DFT results

Al7ScN8 (space group Cm, #8), Pb_{Al}, atomically ordered alloy, substitution at the 2a Wyckoff site, 4 neighbouring N atoms, average site–N distance 1.91 Å by r2SCAN => Bader charge on Pb for defect charge state q = +1 1.57 e, Bader charge on Pb for defect charge state q = 0 1.17 e, Bader charge on Pb for defect charge state q = -1 0.93 e, Bader charge on Pb for defect charge state q = -2 0.48 e